Simulation summary

[DFT-PBEsol] CoRh₆Pd [P4/mmm, #123]: magnetic moment per atom = 0.00 μ_B/atom
[DFT-PBEsol] TaMnNi₅Rh [Pmmm, #47], uniaxially strained by -0.8% along [010]: magnetic moment per atom = 0.51 μ_B/atom
[DFT-r2SCAN] Zr2FeCo2 [Immm]: magnetic moment per atom = 0.65 μ_B/atom
[BEEF-vdW] MnFeCo₆ [Cmmm, #65]: magnetic moment per atom = 1.55 μ_B/atom
[DFT-HSE06] FeCo₈ [I4/mmm, #139], uniaxially strained by +1% along [110]: magnetic moment per atom = 1.98 μ_B/atom
[DFT (LDA)] CrCu₃Te₄ [P4̄3m, #215]: magnetic moment per atom = 0.13 μ_B/atom
[DFT-PBEsol] Ba₂SrFe₃O₉ [P3̄m1, #164]: magnetic moment per atom = 0.70 μ_B/atom
[PBEsol+D3(BJ)] H₄CuO₂Cl₂ [Pmna, #53]: magnetic moment per atom = 0.11 μ_B/atom
[DFT-r2SCAN] TaW2Co [Fm-3m] (remark: not the ground state): magnetic moment per atom = 0.46 μ_B/atom
[DFT-PBEsol] FePt₆Au [I4/mmm, #139]: magnetic moment per atom = 0.00 μ_B/atom
[DFT-PBEsol] WCo₇ [Fm3̄m, #225], (001) biaxial strain, ε∥ = +2%, ε⊥ = 0: magnetic moment per atom = 1.00 μ_B/atom
[DFT-r2SCAN] PdCo6 [C2/m]: magnetic moment per atom = 1.60 μ_B/atom
[DFT-PBEsol] YFeIn [C2/m, #12], at 6 GPa: magnetic moment per atom = 0.13 μ_B/atom
[SOGGA] BaCrF6 [R-3m], spins alternating (10-11) planes: magnetic moment per atom = 0.00 μ_B/atom
[DFT-PBEsol] VTi2Si2C5 [P3m1], +3% biaxial strain in the (11-20) plane: magnetic moment per atom = 0.05 μ_B/atom
[r²SCAN+SOC] Mn₃Al₅ [P4/mmm, #123]: magnetic moment per atom = 0.89 μ_B/atom